DFT results

crystal & symmetry & case & method & remark & result \\
\hline
near-interface interstitial H atom in the pseudomorphic Al$_{0.5}$Ga$_{0.5}$N-on-GaN(0001) stack & - & 2.6 Å into the Al0.5Ga0.5N from interface 2, the N face, (000-1), of GaN against Al0.5Ga0.5N, bonded to 1 Ga + 1 N at charge +1, bonded to 1 Al + 2 Ga at charge -1 & HSE06 & one site in one model; a metastable level; this method missed its lab check & defect transition level above the valence band of GaN for charge 0 → -1, without lattice relaxation after the transition 3.02 eV; E$_{rel}$ (q: 0 → -1, after the vertical transition) 1.24 eV; defect transition level above the valence band of GaN for charge -1 → 0, without lattice relaxation after the transition 0.77 eV; E$_{rel}$ (q: -1 → 0, after the vertical transition) 1.01 eV; offset ΔQ of the potential energy minima in the configuration coordinate diagram, 0/-1 2.0 amu^½ Å \\
ferroelectric orthorhombic HfO$_{2}$ & - & F–Sr defect pair (F$_{\mathrm{O}}$–Sr$_{\mathrm{Hf}}$), charge 0, spin 1/2, on the O site with 3 Hf at a mean 2.10 Å, about C1 symmetry, nucleus: Hf with 7 O at 2.01 to 2.33 Å, 2.08 Å from the atom with the most spin & r2SCAN on HSE06 geometries & this charge is never the stable one; the electron may be partly the host's own & N↑ − N↓ in the atom's Voronoi cell -0.010 electrons \\
bare β-Ga$_{2}$O$_{3}$ (010) surface & - & surface Ga atom (bonded to 3 O, and to O of the adsorbate; 0.4 Å below the adsorbate-free surface's top heavy atom) beside intact adsorbed HCOOH, adsorbed at a surface density of 0.73 × 10¹⁴ per cm² & HSE06 ΔSCF on r2SCAN+rVV10 geometries & its lab check passed, but had no case like this; the surface is metastable, as it has a lower form; at best metastable, as a reacted form is lower; a bond of the surface opens & ΔBE(Ga 2p3/2) vs. the substrate peak 0.25 eV \\
CH$_{3}$CH$_{2}$I* → C$_{2}$H$_{5}$* + I* on Rh(111) with 2.5 nm⁻² of preadsorbed N,N'-dimethylacetamidinate & - & 1.57 nm² cell, Me-amd: N,N'-dimethylacetamidinate & harmonic transition-state theory on RPBE//rev-vdW-DF2 & - & base-10 logarithm of the per-site reverse rate constant in s⁻¹ at 300 °C and unit coverages -5.3 \\
amorphous In-Ga-Zn-O (In:Ga:Zn = 1:2:1) & - & Ga atom (with a share of the trapped electrons; neighbours O at 1.85, 1.95 and 1.95 Å; nearest metal Ga at 2.46 Å; 6.24 Å from the defect) at interstitial H (charge -1; as a hydroxyl; nearest metals In at 2.7 Å, In at 2.9 Å, Ga at 3.1 Å, Ga at 3.2 Å and In at 3.2 Å) & r²SCAN & not checked against measurements; a learned potential made the glass; metals trap two of the electrons, and in HSE06 such forms are almost never as stable as charge +1; includes a lasting rearrangement of the glass; without the cell's charged background, about 0.2 eV higher per unit of positive charge; with the core hole its sign may differ & ΔE$_{B}$(Ga 1s, initial state) with respect to the pristine-film Ga average -0.06 eV; ΔE$_{B}$(Ga 1s, initial state) with respect to the same site in the defect-free cell -0.11 eV \\
(101) surface of α-cristobalite SiO$_{2}$ with a single-silanol density of 4.9 nm⁻² & - & C atom (in C5H7CuO2; bonded to O and 2 C; one of 2 alike) of the adsorbed product of the step O-H* + Cu(acac)2 → O-Cu(acac)* + Hacac, adsorbed at a surface density of 0.61 × 10¹⁴ per cm² & r2SCAN on r2SCAN+rVV10 geometries & the product may have lower forms & Bader effective charge of carbon in the ground state 0.69 e; final-state partial charge on C from Bader analysis, including the charge of the core hole -0.39 e; ΔN$_{Bader}$ of the adsorbate (core-hole state minus ground state, overestimates charge transfer) 0.20 \\
surface reaction AlH$_{3}$F* + ZrF$_{3}$* → ZrHF$_{3}$* + AlH$_{2}$F* on an Al-terminated (110) slab of D0_23 ZrAl$_{3}$ & - & - & r2SCAN+rVV10//rev-vdW-DF2 & the same calculation in rev-vdW-DF2 missed its lab check & activation barrier with respect to the separately adsorbed reactants 0.31 eV \\
RuO$_{4}$ adsorbed on the hydroxylated bixbyite In$_{2}$O$_{3}$ (111) surface (3.4 bridging OH nm⁻²) & - & undissociated, 0.56 molecules/nm² & rev-vdW-DF2//r2SCAN+rVV10 & not checked against measurements & energy of adsorption, negative when adsorption is favorable -0.74 eV \\
Pb$_{2}$ZrTiO$_{6}$ (lead zirconium titanium oxide) & R3m & Sc replacing Pb (Sc$_{\mathrm{Pb}}$), at the 3a Wyckoff position with 9 O nearest neighbours, average distance 2.77 Å & r²SCAN & - & QTAIM charge of the Sc atom with the defect in the +1 charge state 2.09 e \\
amorphous In-Ga-Zn-O (In:Ga:Zn = 2:3:1) & - & Ga atom (bonded to 5 O; 3.81 Å from the defect) at an O vacancy (charge +2; the missing O was bonded to 1 In and 2 Ga; nearest metals Ga at 2.3 Å, Ga at 2.4 Å, In at 2.6 Å, Zn at 2.8 Å and Ga at 3.1 Å) & LAK on r2SCAN geometries & such values missed their lab check; a learned potential made the glass; includes a lasting rearrangement of the glass & ⁷¹Ga NMR quadrupolar coupling parameter C_Q -9.2 MHz \\
non-crystalline Ga-Zn oxide of metal composition Ga:Zn = 1:2 & - & O atom (neighbours Zn at 1.92 Å (which has 3 O), Zn at 1.93 Å (4 O), Zn at 1.95 Å (4 O), Zn at 2.08 Å (5 O); 3.52 Å from the defect) at an O vacancy holding one H (charge 0; as H on metal; the missing O was bonded to 1 Ga and 3 Zn; nearest metals Zn at 1.7 Å, Zn at 2.0 Å, Zn at 2.1 Å, Ga at 2.2 Å and Zn at 3.3 Å) & r²SCAN & not checked against measurements; a learned potential made the glass; this form is never the stable one in HSE06 & ¹⁷O isotropic hfcc -50.3 MHz; smallest-magnitude ¹⁷O A-tensor principal component -40.7 MHz; intermediate-magnitude principal value of the ¹⁷O hyperfine tensor -40.9 MHz; ¹⁷O HFC tensor principal value of greatest magnitude -69.2 MHz \\
amorphous In-Ga-Zn-O (In:Ga:Zn = 1:1:2) & - & In atom (bonded to 5 O; 2.39 Å from the defect) at interstitial H (charge -1; as a hydroxyl; nearest metals Zn at 2.2 Å, In at 2.4 Å, Zn at 2.4 Å, Zn at 2.7 Å and Zn at 3.0 Å) & LAK on r2SCAN geometries & such values missed their lab check, which had only other elements; a learned potential made the glass; it may ionize in a larger cell; metals trap two of the electrons, and in HSE06 such forms are almost never as stable as charge +1 & ¹¹⁵In C_Q 82 MHz \\